Computed values

crystal; case; theory; remark; result
CHCCHCCCH on Ru(101̄1); -; r²SCAN+rVV10//rev-vdW-DF2; the same calculation in rev-vdW-DF2 missed its lab check; ΔE_form (ref. CH₄(g) and H₂(g)) 5.87 eV
amorphous Al₂O₃ surface with an OH density of 7.2 nm⁻²; "MoO2Cl2 adsorbed on a full inhibitor layer of hexamethyldisilazane (bound by SiMe3(NHSiMe3) + H* → SiC3H9* + SiC3H11N; 2.7 per nm²), 1.11 nm² cell"; optB88-vdW//r²SCAN+rVV10; "not checked against measurements; one patch of a glass that a learned potential made; the slab has a lower form"; non-dissociative adsorption energy (negative if bound) -0.64 eV
the reaction ScCp2* + Al(CH3)2Cl2* → Sc(CH3)Cp2* + Al(CH3)Cl2* on Al/Sc-terminated Al3Sc(111); -; optB88-vdW//rev-vdW-DF2; this method puts whole depositions too far uphill; reaction energy E_rxn, non-interacting separate adsorbates -0.01 eV
the aqueous cleavage of the Si-N bond of Si(NHSiH3)3-NH2 (a cluster model of silicon nitride) by NH2OH (by its O); 3 further explicit waters, etchant at 1 mol/L, associative path; ωB97M-V/SMD//B3LYP-D4; this method missed its lab check; "G_rel of the reactant complex (RC) at 25 °C, with the infinitely separated reactants set to zero 20.3 kJ mol⁻¹; first transition-state free energy referenced to the reactants at infinite separation (silicon–oxygen bond formation, 25 °C) 72.1 kJ mol⁻¹; free energy ΔG of the reaction intermediate referenced to infinitely separated reactants (adduct, 25 °C) 14.7 kJ mol⁻¹; relative free energy of TS2 at 25 °C (Si-N cleavage, separated reactants taken as zero) 16.5 kJ mol⁻¹; G(product complex) − G(separated reactants) at 25 °C -18.5 kJ mol⁻¹"